DFT results

[PBE] rock-salt ZnO in Fm-3m, started as rocksalt: ΔE relative to P42/mmc = -164.5 meV per atom